Calculated properties

| compound | case | functional | remark | result |
|---|---|---|---|---|
| amorphous In-Ga-Zn oxide (In:Ga:Zn = 5:1:6) | Zn atom (bonded to 4 O; 3.44 Å from the defect) at an O vacancy holding one H (charge -1; as H on metal; the missing O was bonded to 2 In and 2 Zn; nearest metals In at 1.6 Å, In at 1.9 Å, In at 2.5 Å, Zn at 2.5 Å and Zn at 2.8 Å) | HSE06 on r2SCAN geometries | such values missed their lab check; a learned potential made the glass; it may ionize in a larger cell; metals trap two of the electrons, and in HSE06 such forms are almost never as stable as charge +1; includes a lasting rearrangement of the glass; the sign means little, as η is near 1 | C_Q(⁶⁷Zn) 14.9 MHz |
| amorphous In-Ga-Zn-O (In:Ga:Zn = 1:3:6) | Zn atom (bonded to 4 O; 2.76 Å from the defect) at an O vacancy holding two H (charge 0; as two H on metals; the missing O was bonded to 1 Ga and 3 Zn; nearest metals Zn at 2.0 Å, Zn at 2.1 Å, Ga at 2.6 Å, Zn at 2.8 Å and Zn at 3.3 Å) | DFT-r2SCAN | such values missed their lab check; a learned potential made the glass | C_Q(⁶⁷Zn) 19.7 MHz; asymmetry parameter η of the electric field gradient tensor 0.57 |
| amorphous In-Ga-Zn-O (In:Ga:Zn = 4:2:3) | Zn atom (bonded to 3 O; to 4 O without the defect; 2.14 Å from the defect) at an O vacancy (charge 0; the missing O was bonded to 2 In and 2 Zn; nearest metals In at 2.1 Å, Zn at 2.1 Å, Zn at 2.6 Å, In at 3.2 Å and In at 3.5 Å) | DFT-r2SCAN | such values missed their lab check; a learned potential made the glass; it may ionize in a larger cell; includes a lasting rearrangement of the glass | C_Q(⁶⁷Zn) 53.2 MHz; asymmetry parameter η of the electric field gradient tensor 0.63 |
| amorphous InGaZnO4 (cooled at 270 K/ps) | Zn atom (neighbours O at 1.93, 1.96, 2.17 and 2.38 Å; H at 1.66 Å; nearest metal In at 2.65 Å; 1.66 Å from the defect) at an O vacancy holding one H (charge -1; as H on metal; the missing O was bonded to 1 In, 1 Ga and 1 Zn; nearest metals Zn at 1.6 Å, In at 2.0 Å, Ga at 2.5 Å, Zn at 3.1 Å and Zn at 3.5 Å) | HSE06 on r2SCAN geometries | such values missed their lab check; a learned potential made the glass; it may ionize in a larger cell; metals trap two of the electrons, and in HSE06 such forms are almost never as stable as charge +1; includes a lasting rearrangement of the glass | C_Q(⁶⁷Zn) 44.4 MHz; asymmetry parameter η of the electric field gradient tensor 0.38 |
| amorphous In-Ga-Zn oxide (In:Ga:Zn = 2:1:2) | Zn atom (bonded to 4 O; 3.17 Å from the defect) at an O vacancy (charge +2; the missing O was bonded to 2 In and 2 Zn; nearest metals Zn at 1.8 Å, In at 2.3 Å, Zn at 2.9 Å, In at 2.9 Å and Zn at 3.2 Å) | LAK on r2SCAN geometries | such values missed their lab check; a learned potential made the glass | C_Q(⁶⁷Zn) 13.9 MHz |
| Ga-Zn-O in the amorphous phase (Ga:Zn at. ratio 1:1) | Zn atom (bonded to 4 O; to 5 O without the defect; 2.17 Å from the defect) at an O vacancy (charge +2; the missing O was bonded to 2 Ga and 1 Zn; nearest metals Ga at 1.9 Å, Ga at 2.0 Å, Zn at 2.2 Å, Zn at 3.1 Å and Ga at 3.2 Å) | DFT-r2SCAN | such values missed their lab check; a learned potential made the glass | C_Q(⁶⁷Zn) 24.5 MHz; asymmetry parameter η of the electric field gradient tensor 0.62 |
| amorphous In-Ga-Zn-O (In:Ga:Zn = 1:2:1) | Zn atom (bonded to 5 O at 2.01 to 2.10 Å), pristine structure from quench run 3 | r2SCAN with semicore states | such values missed their lab check; a learned potential made the glass | C_Q(⁶⁷Zn) 17.8 MHz |
| In-Zn-O in the amorphous phase (In:Zn at. ratio 1:2) | Zn atom (bonded to 4 O; 2.33 Å from the defect) at interstitial H (charge -1; as H on metal; nearest metals Zn at 1.6 Å, In at 2.0 Å, Zn at 2.3 Å, Zn at 2.8 Å and In at 3.3 Å) | LAK on r2SCAN geometries | such values missed their lab check; a learned potential made the glass; usually not the lowest form at this charge | C_Q(⁶⁷Zn) -16.2 MHz |
| amorphous In-Ga-Zn-O (In:Ga:Zn = 4:1:1) | Zn atom (bonded to 5 O; 3.61 Å from the defect) at an O vacancy holding two H (charge 0; as two H on metals; the missing O was bonded to 2 In, 1 Ga and 1 Zn; nearest metals Ga at 2.0 Å, In at 2.4 Å, Zn at 2.4 Å, In at 2.5 Å and In at 3.2 Å) | LAK on r2SCAN geometries | such values missed their lab check; a learned potential made the glass | C_Q(⁶⁷Zn) 32.4 MHz |
| amorphous In-Ga-Zn-O (In:Ga:Zn = 3:1:2) | Zn atom (bonded to 4 O at 1.94 to 2.10 Å), pristine structure from quench run 7 | HSE06 on r2SCAN geometries | such values missed their lab check; a learned potential made the glass | C_Q(⁶⁷Zn) 17.6 MHz |
| In-Zn-O in the amorphous phase (In:Zn at. ratio 2:1) | Zn atom (bonded to 5 O; 3.44 Å from the defect) at an O vacancy holding one H (charge -1; as H on metal; the missing O was bonded to 3 In and 1 Zn; nearest metals Zn at 1.8 Å, In at 1.8 Å, In at 2.2 Å, Zn at 2.9 Å and In at 3.2 Å) | LAK on r2SCAN geometries | such values missed their lab check; a learned potential made the glass; it may ionize in a larger cell; metals trap two of the electrons, and in HSE06 such forms are almost never as stable as charge +1 | C_Q(⁶⁷Zn) 14.7 MHz |
| amorphous In-Zn oxide (In:Zn = 1:5) | Zn atom (bonded to 5 O; to 4 O without the defect; 3.23 Å from the defect) at an O vacancy (charge +2; the missing O was bonded to 3 In; nearest metals In at 2.1 Å, In at 2.3 Å, In at 2.9 Å, Zn at 2.9 Å and Zn at 3.1 Å) | HSE06 on r2SCAN geometries | such values missed their lab check; a learned potential made the glass; includes a lasting rearrangement of the glass | C_Q(⁶⁷Zn) 10.7 MHz |
| amorphous In-Ga-Zn-O (In:Ga:Zn = 3:2:1) | Zn atom (bonded to 4 O; 2.36 Å from the defect) at an O vacancy holding one H (charge -1; as H on metal; the missing O was bonded to 2 In, 1 Ga and 1 Zn; nearest metals Ga at 2.1 Å, In at 2.1 Å, Zn at 2.4 Å, In at 2.5 Å and In at 3.6 Å) | LAK on r2SCAN geometries | such values missed their lab check; a learned potential made the glass; metals trap two of the electrons, and in HSE06 such forms are almost never as stable as charge +1; includes a lasting rearrangement of the glass | C_Q(⁶⁷Zn) 18.6 MHz |
| amorphous In-Ga-Zn oxide (In:Ga:Zn = 1:1:4) | Zn atom (bonded to 4 O; 3.31 Å from the defect) at interstitial H (charge +1; as a hydroxyl; nearest metals Zn at 2.5 Å, Zn at 2.5 Å, Zn at 2.6 Å, Zn at 2.7 Å and Ga at 3.2 Å) | DFT-r2SCAN | such values missed their lab check; a learned potential made the glass | C_Q(⁶⁷Zn) 23.4 MHz; asymmetry parameter η of the electric field gradient tensor 0.75 |
| amorphous In-Ga-Zn-O (In:Ga:Zn = 2:1:3) | Zn atom (neighbours O at 1.92, 2.01 and 2.13 Å; H at 1.59 Å; nearest metal Zn at 2.86 Å; 1.59 Å from the defect) at interstitial H (charge -1; as H on metal; nearest metals Zn at 1.6 Å, Zn at 1.7 Å, In at 2.9 Å, In at 3.1 Å and Zn at 3.3 Å) | DFT-r2SCAN | such values missed their lab check; a learned potential made the glass; usually not the lowest form at this charge | C_Q(⁶⁷Zn) 25.2 MHz; asymmetry parameter η of the electric field gradient tensor 0.79 |
| In-Zn-O in the amorphous phase (In:Zn at. ratio 1:1) | Zn atom (bonded to 4 O; 3.19 Å from the defect) at an O vacancy holding one H (charge +1; as H on metal; the missing O was bonded to 1 In and 3 Zn; nearest metals Zn at 1.7 Å, In at 2.2 Å, Zn at 2.4 Å, Zn at 2.5 Å and In at 3.3 Å) | LAK on r2SCAN geometries | such values missed their lab check; a learned potential made the glass | C_Q(⁶⁷Zn) -15.5 MHz |
| amorphous In-Zn oxide (In:Zn = 1:3) | Zn atom (bonded to 4 O; 3.82 Å from the defect) at interstitial H (charge -1; as H on metal; nearest metals Zn at 1.7 Å, In at 1.9 Å, Zn at 2.6 Å, Zn at 2.8 Å and Zn at 3.2 Å) | HSE06 on r2SCAN geometries | such values missed their lab check; a learned potential made the glass; usually not the lowest form at this charge | C_Q(⁶⁷Zn) 33.5 MHz |
| amorphous In-Ga-Zn oxide (In:Ga:Zn = 3:1:1) | Zn atom (bonded to 4 O; 1.84 Å from the defect) at an O vacancy (charge 0; the missing O was bonded to 2 In and 1 Zn; nearest metals In at 1.7 Å, Zn at 1.8 Å, In at 1.9 Å, In at 3.3 Å and Zn at 3.3 Å) | HSE06 on r2SCAN geometries | such values missed their lab check; a learned potential made the glass; it may ionize in a larger cell; includes a lasting rearrangement of the glass | C_Q(⁶⁷Zn) 24.1 MHz |
| Ga-Zn-O in the amorphous phase (Ga:Zn at. ratio 1:5) | Zn atom (bonded to 3 O; to 4 O without the defect; 1.57 Å from the defect) at an O vacancy (charge 0; the missing O was bonded to 1 Ga and 3 Zn; nearest metals Zn at 1.3 Å, Zn at 1.6 Å, Zn at 1.8 Å, Ga at 2.3 Å and Zn at 3.3 Å) | LAK on r2SCAN geometries | such values missed their lab check; a learned potential made the glass | C_Q(⁶⁷Zn) 10.7 MHz |
| amorphous In-Ga-Zn-O (In:Ga:Zn = 5:1:3) | Zn atom (neighbours O at 1.92, 1.95 and 1.98 Å; H at 1.74 Å; nearest metal In at 3.21 Å; 1.74 Å from the defect) at an O vacancy holding two H (charge 0; as two H on metals; the missing O was bonded to 3 In and 1 Zn; nearest metals In at 2.0 Å, In at 2.5 Å, Zn at 2.5 Å, In at 2.7 Å and In at 2.8 Å) | DFT-r2SCAN | such values missed their lab check; a learned potential made the glass; includes a lasting rearrangement of the glass; the sign means little, as η is near 1 | C_Q(⁶⁷Zn) -15.1 MHz; asymmetry parameter η of the electric field gradient tensor 0.90 |
| amorphous In-Ga-Zn oxide (In:Ga:Zn = 1:1:2) | Zn atom (bonded to 3 O; to 4 O without the defect; 1.66 Å from the defect) at an O vacancy (charge 0; the missing O was bonded to 2 In and 2 Zn; nearest metals Zn at 1.7 Å, In at 1.7 Å, In at 2.3 Å, Zn at 3.0 Å and Ga at 3.5 Å) | LAK on r2SCAN geometries | such values missed their lab check; a learned potential made the glass; the structure isn't a minimum in HSE06 | C_Q(⁶⁷Zn) 6.9 MHz |
| amorphous Ga-Zn oxide (Ga:Zn = 2:1) | Zn atom (bonded to 4 O; 3.83 Å from the defect) at interstitial H (charge -1; as H on metal; nearest metals Zn at 1.6 Å, Zn at 1.7 Å, Zn at 2.4 Å, Zn at 2.8 Å and Ga at 3.5 Å) | HSE06 on r2SCAN geometries | such values missed their lab check; a learned potential made the glass; usually not the lowest form at this charge; includes a lasting rearrangement of the glass | C_Q(⁶⁷Zn) 33.7 MHz |
| Ga-Zn-O in the amorphous phase (Ga:Zn at. ratio 5:1) | Zn atom (neighbours O at 2.01, 2.01 and 2.15 Å; H at 1.68 Å; nearest metal Ga at 3.06 Å; 1.68 Å from the defect) at interstitial H (charge -1; as H on metal; nearest metals Zn at 1.7 Å, Ga at 1.7 Å, Zn at 3.1 Å, Ga at 3.2 Å and Zn at 3.2 Å) | LAK on r2SCAN geometries | such values missed their lab check; a learned potential made the glass; usually not the lowest form at this charge; includes a lasting rearrangement of the glass | C_Q(⁶⁷Zn) -18.7 MHz; asymmetry parameter η of the electric field gradient tensor 0.89 |